Crystal; System; Theory; Remark; Result
SiOCN (amorphous, 11 at% H, model formula Si₄₀O₄₀N₁₈C₁₀H₁₄); reaction Si-N + H2 → Si-H + H-N of one molecule with one Si-N bond, at one 1.74 Å bond picked for a low transition state, with the attacked Si bonded to 1 O, 1 N and 2 C, and the leaving N to 1 H and 2 Si at angles of 113° and 121° to the bond, in the product; r²SCAN+rVV10; the glass is a bond-switching model; "separation between the Si under attack and the departing N 3.09 Å; Si···H separation of the attacked centre and the guest molecule's attacking atom 1.46 Å; H···H distance (attacking atom of the molecule to transferred atom) 2.11 Å; distance of the transferred hydrogen atom from the leaving nitrogen atom 1.01 Å"
silicon-rich hydrogenated amorphous silicon nitride (SiN:H) with 13% H (modelled as Si52N56H16); reaction Si-N + HF → Si-F + H-N of one molecule with one Si-N bond, at one 1.71 Å bond picked as typical, with the attacked Si bonded to 1 H and 3 N, and the leaving N to 3 Si at angles of 115° and 118° to the bond, with the molecule beside it, before it reacts; r²SCAN+rVV10; the glass is a bond-switching model; "separation between the Si under attack and the departing N 1.71 Å; distance of the molecule's fluorine atom from the attacked silicon atom 3.22 Å; separation between the incoming molecule's F and the transferred H 1.00 Å; distance of the transferred hydrogen atom from the leaving nitrogen atom 2.45 Å"